Be2 Nb2 Ta1 (P4/mbm)
functional: r²SCAN
slope of wavenumber versus pressure for the highest mode at the Brillouin zone centre: 4.75 cm⁻¹ per GPa
Grüneisen constant of the highest-wavenumber vibration at the Brillouin zone centre: 1.30
pressure-induced shift rate of the highest-frequency Raman peak: 4.75 cm⁻¹ per GPa
minimum Grüneisen parameter of zone-center modes above 50 cm⁻¹: 0.58
bulk modulus from hydrostatic compression: 177 GPa
highest Γ-point phonon frequency without LO–TO splitting: 648 1/cm

skutterudite iron triantimonide
functional: r²SCAN
slope of wavenumber versus pressure for the highest mode at the Brillouin zone centre: 7.23 cm⁻¹ per GPa
Grüneisen constant of the highest-wavenumber vibration at the Brillouin zone centre: 1.96
pressure-induced shift rate of the highest-frequency Raman peak: 4.17 cm⁻¹ per GPa
minimum Grüneisen parameter of zone-center modes above 50 cm⁻¹: 0.44
bulk modulus from hydrostatic compression: 71 GPa
highest Γ-point phonon frequency without LO–TO splitting: 263 1/cm